Calculated properties

With HSE06, we obtain for Ba4Pt2ZnCuSb4 (No. 44) (under uniaxial strain of -1% in the [001] direction) a volume of 30.0 Å³/atom.
Calculations on Ba2TiFeO6 (No. 225) with r²SCAN yield a formation energy of -2.76 eV/atom.
With r²SCAN, we obtain for AgCuIn4 (No. 123) a density of states within about 0.4 eV of the Fermi level of 0.336 states/eV per atom.
Calculations on YScIn2N4 (No. 166) with PET-OMat-S+D3(BJ) (machine-learned potential) yield a bulk modulus of 172 GPa.
Calculations on TiW4 (No. 2) with HSE12s+SOC yield a calculated band gap of 0.00 eV.
Calculations on YTaAs (No. 139) (biaxial ε∥ = +1.5%, (001) plane) with r²SCAN (remark: without LO-TO splitting) yield a highest zone-center phonon frequency of 212 cm-1.
Calculations on MgBeGe2P4 (I-4) with r²SCAN (remark: doubtful) yield a mean electron effective mass of 0.50 m_e.
Calculations on AlPGeS (No. 156) with r²SCAN+D3(BJ) yield a hole mass (harmonic mean over directions) of 0.456 m_e.
With PBEsol, we obtain for CaCd5P4 (No. 164) a formation energy of -0.27 eV/atom.
Calculations on NiPtH6 (No. 148) with LAK yield a density of states within about 0.2 eV of the Fermi level of 0.152 states/eV per atom.
With LDA, we obtain for YScAl4 (No. 216) a volume of 18.1 Å³/atom.
With r²SCAN, we obtain for Pb2ZnSSe2 (No. 44) a formation energy of -0.58 eV/atom.
Calculations on MoVN (No. 156) with MACE-MPA-0 (machine-learned potential) yield a volume of 11.3 Å³/atom.
Calculations on Zn3Al3SbAs2Se3 (No. 8) with vdW-DF3-opt2 yield an energy of mixing from ZnAlAsSe and ZnAlSbSe in the R3m structure of 1.231 meV/atom.
Calculations on Ga2AlSbAs2 (No. 8) with LDA yield a formation energy of -0.28 eV/atom.
Calculations on Ag4HF3 (No. 221) with LDA yield a mean electron effective mass of 0.37 m_e.
Calculations on Cu2ZnSnSe3S (No. 8) with BEEF-vdW yield a formation energy of -0.42 eV/atom.
With AM05, we obtain for Heusler TiRu2Al (Fm-3m) a density of states within about 0.2 eV of the Fermi level of 0.908 states/eV per atom and a mean Fermi velocity of 3.431 10⁵ m/s.
With HISS, we obtain for Sr2Zn2GeSn (No. 187) (same cell size and shape as Ba2Zn2GeSn) a calculated band gap of 0.00 eV.
With PBEsol+DMFT, we obtain for Ca2MgCo2 (No. 71) (same cell size and shape as Ca2MgRh2) a calculated band gap of 0.00 eV.
With r²SCAN, we obtain for Hf3TeSe5 (P31m) a calculated band gap of 0.62 eV.
Calculations on AgBC4P3N (No. 160) with HSE06+BSE yield a binding energy of the lowest direct exciton of 1.685 eV and an energy of the lowest bright exciton of 2.799 eV.
With optPBE-vdW, we obtain for SrSbBiO6 (No. 149) a lowest optical phonon at the zone centre (negative if imaginary) of 100.5 cm⁻¹.
With PBEsol, we obtain for Ti3WPd2 (No. 65) a lowest optical phonon at the zone centre (negative if imaginary) of 100.8 cm⁻¹.